{"formula": "gaseous Pt(PF3)4⁻", "case": "doublet, anion of: tetrakis(trifluorophosphine)platinum", "xc": "ωB97X-D3(BJ)", "Hirshfeld charge on the Pt atom [e]": -0.03, "least positive Hirshfeld charge on one trifluorophosphine ligand [e]": -0.57, "most positive Hirshfeld charge on one trifluorophosphine ligand [e]": -0.13, "Hirshfeld spin population on the Pt atom": 0.06, "lowest Hirshfeld spin population on one trifluorophosphine ligand": 0.02, "highest Hirshfeld spin population on one trifluorophosphine ligand": 0.86}